Computed values

Task: estimate the r²SCAN with HSE06 band edges result for the point defect Mo_As in NbO(AsO₄) (P4/n) (remark: further charges may be stable).
Answer: number of unpaired electrons in the +1 charge state 0.00 and number of unpaired electrons in the 0 charge state 1

Q: What does r²SCAN give for a (100)-oriented surface of Ho₃Co₂Ge₃ (Cmcm) (terminated by Ho₃Co₂Ge₃ over Ho₃Co₂Ge₃)?
A: The direction-averaged surface stress (tensile positive) is 1.3 N/m.